First-principles data

Compound, Symmetry, Functional, Result
CsSi3As3, "Pbam, No. 55", DFT (r2SCAN), formation energy from the elements -0.3 eV atom⁻¹
ZnBeTe2, "I-42d, No. 122", DFT (r2SCAN), atomic volume 25 Å^3/atom
Tl2GeS3, "P-1, No. 2", perturbation theory (r2SCAN), ε∞ (AMSET input) 6.9
HgSnAs2, "I-42d, No. 122", DFT (r2SCAN), "MFP below which phonons contribute 50% of κ_lat at 300 K (r²SCAN, BTE) 15.3 nm; proportion of heat-carrying phonon scattering due to four-phonon interactions in an r2SCAN BTE calculation at 300 K 35.5 %"